When MoCl4 on Al-precovered Mo(321) (5.4 Al/nm²) (1.11 nm² cell) is calculated with rev-vdW-DF2 (remark: it may split as it lands), the d_min(Mo_ads-Mo_surf) is 2.52 Å, the shortest adsorbate-to-substrate Mo–Al bond distance is 2.89 Å, the shortest adsorbate-to-substrate Cl–Al bond distance is 2.30 Å, the shortest adsorbate-to-substrate Cl–Mo bond distance is 2.46 Å and the maximum Mo-Cl bond length within the adsorbate is 2.54 Å.